{"formula": "CrP3O9", "sg": "P21/c", "case": "(010) surface, ending in O over PO, from the bulk band edges", "xc": "r²SCAN+U", "VBM depth below vacuum [eV]": 8.50}
{"formula": "Bi₂O₂Te(101) surface", "sg": "I4/mmm, tetragonal", "case": "Bi termination above O, from the bulk band edges", "xc": "DFT (r2SCAN)", "VBM depth below vacuum [eV]": 3.81}
{"formula": "CdCu₂GeTe₄(110) surface", "sg": "I-42m, tetragonal", "case": "Te termination above 2 Cu, from the bulk band edges", "xc": "hybrid DFT (HSE06)", "VBM depth below vacuum [eV]": 5.61}
{"formula": "GaAlO3", "sg": "Pna21", "case": "(100) surface, ending in 2 O (out of Ga2Al2O3) over Ga2Al2O (out of Ga2Al2O3) and 6 O, from the bulk band edges", "xc": "hybrid DFT (HSE06)", "VBM depth below vacuum [eV]": 8.43}
{"formula": "Bi₂O₂Se(11-1) surface", "sg": "C2/c, monoclinic", "case": "Se termination above BiO, from the bulk band edges", "xc": "r²SCAN+rVV10", "VBM depth below vacuum [eV]": 5.06, "measured": "Bi2O2Se (I4/mmm): ionisation energy = 5.1 eV (n-type, valence band level)"}
{"formula": "Ca2BiVO6", "sg": "Cmc21", "case": "(130) surface, ending in CaO over O, from the bulk band edges", "xc": "hybrid DFT (HSE06)", "VBM depth below vacuum [eV]": 5.89}
{"formula": "F₆Ge₂Mn(10-1) surface", "sg": "P2₁/c, monoclinic", "case": "F termination above F and F, from the bulk band edges", "xc": "r²SCAN+U", "VBM depth below vacuum [eV]": 6.50}
{"formula": "half-Heusler BiPdY(110) surface", "case": "BiPdY termination above BiPdY, from the bulk band edges", "xc": "hybrid DFT (HSE06)", "VBM depth below vacuum [eV]": 3.56}
{"formula": "BaKO₄P(001) surface", "sg": "Pnma, orthorhombic", "case": "Ba termination above 2 O, from the bulk band edges", "xc": "DFT (r2SCAN)", "VBM depth below vacuum [eV]": 4.68}
{"formula": "La₂O₄SeSi(001) surface", "sg": "Pbcm, orthorhombic", "case": "half a plane of LaSe termination above O, from the bulk band edges", "xc": "DFT (r2SCAN)", "VBM depth below vacuum [eV]": 4.39}
{"formula": "Na2NiCrF7", "sg": "Imma", "case": "(010) surface, ending in half a plane of NaNiF over 2 F, from the bulk band edges", "xc": "r²SCAN+U", "VBM depth below vacuum [eV]": 6.86}
{"formula": "CaGa2O4", "sg": "Pna21", "case": "(100) surface, ending in O (out of 3 O) over 2 O (out of 3 O) and CaO, from the bulk band edges", "xc": "DFT (r2SCAN)", "VBM depth below vacuum [eV]": 6.94}